{"compound": "pristine Al(111) after an uptake of 10.9 O atoms nm⁻²", "system": "recoil ejection of Al from the surface, kick along the outward normal to the Al atom, which has 9 Al-Al and 3 Al-O bonds to the surface and lies 0.68 Å below the highest atom, 0.83 nm² cell at 0 K, one trajectory after a recoil of 9.519 eV", "method": "r2SCAN molecular dynamics", "highest force resisting the escape of Al from the surface [eV/Å]": 4.57, "upward displacement of the Al atom at maximum force [Å]": 1.97, "angle between the flight direction and the surface normal as the Al comes clear [degrees]": 0, "parallel kinetic energy E∥ of Al on clearing the surface [eV]": 0.00, "substrate kinetic energy as the aluminum atom escapes from the surface [eV]": 1.34, "Δr_max of the slab atoms as the ejected Al comes clear [Å]": 0.91}